First-principles data

Formula; Space group; System; Functional; Result
Ti₂Cu₃TlS₅; #187; -; DFT (r2SCAN); "shear modulus 21 GPa; Young's modulus 55 GPa"
Cu₂TbAg₆K₅F₃₂; #5; (10-1) slab; DFT (r2SCAN); surface energy 0.29 J/m2
Hf₂GeO₆; #88; -; DFT (r2SCAN); magnetic moment 0.00 μB/atom
Nb₂CrO₃; #123; -; DFT (r2SCAN); formation energy -2.05 eV/atom
ThLaCaB₃N₆; #2; -; r²SCAN+rVV10; formation energy -1.59 eV/atom
Mo₅VFe₄Na₉O₂₈; #160; -; r²SCAN+U; "gain of a spin spiral over the lowest collinear order 15.1 meV per magnetic atom; twist of the spin spiral 366 ° per nm; period of the spin spiral 10 Å; angle from collinear of the spiral's nearest spins that turn 60 °"
TiCsO₂; #122; -; r²SCAN+U; bulk modulus 52 GPa
CrFeTe₅; #63; -; r²SCAN+rVV10; volume 28.2 Å³/atom